Compound	Functional	Remark	Formation energy when neutral (from hcp Zr, bcc Mo and solid Te) [eV]
Zr_Mo–V_Te complex in free-standing monolayer 2H-MoTe2	rev-vdW-DF2	not checked against measurements	1.30